{"formula": "ZnGa₂STeSe₂", "sg": "P1, triclinic", "xc": "HSE06", "remark": "doubtful: it includes the strain energy of another functional's geometry", "formation energy referenced to the P1 phases of ZnGa₂SSe₃ and ZnGa₂STe₃ [meV atom⁻¹]": 7.419}